Computed values

crystal  system  theory  remark  result
Zr(NMe2)4 adsorbed on bare Ru(0001)  coverage 0.99 per nm², intact  r²SCAN+rVV10  -  q_ads (Bader, net) -0.02 e; change in work function on adsorption (ΔΦ) -1.92 eV
orthorhombic tritantalum pentanitride  Sb at the Ta position (SbTa), on the 8f site with 6 N neighbours at a mean 2.09 Å, with the pure elements as reservoirs  rev-vdW-DF2 with HSE06 band edges  not checked against measurements  defect formation enthalpy with the Fermi energy at midgap 5.24 eV; energetically most favorable charge state, Fermi level halfway between VBM and CBM 0.00 e
SiH3(NMe2) adsorbed on bare bixbyite In2O3(111)  coverage 0.56 per nm², intact  RPBE-D3//r²SCAN+rVV10  not checked against measurements; partly dissociated, with a bond stretched by over 18%; at best metastable, as a reacted form is lower in r2SCAN+rVV10  E_slab+ads − E_slab − E_ads,free -0.96 eV
Ga2Se3 (monolayer, structure type α-In2Se3)  at -1% biaxial strain, relaxed from a polar start, fourfold metal below and sixfold above  DFT (LDA)  not checked against measurements  lattice parameter 3.698 Å; separation of the two outermost atomic planes 6.29 Å; height of the middle anion above the metals' mean 0.371 Å; out-of-plane 2D polarization (positive upward) -10.88 pC/m; change in electrostatic potential from the vacuum below to the vacuum above -1.229 V; mean in-plane 2D stress (positive if tensile) -1.40 N/m